| crystal | space group | case | functional | remark | log₁₀ cv for 50% C trapping at 100 °C (cv in vacancies per host atom) | log₁₀ cv for 50% C trapping at 400 °C (cv in vacancies per host atom) | log₁₀ cv for 50% C trapping at 800 °C (cv in vacancies per host atom) |
|---|---|---|---|---|---|---|---|
| RuTi | Pm3̄m | one C atom captured by the Ti monovacancy | r2SCAN+rVV10 on rescaled r2SCAN geometries | not checked against measurements | -8.5 | -5.1 | -3.6 |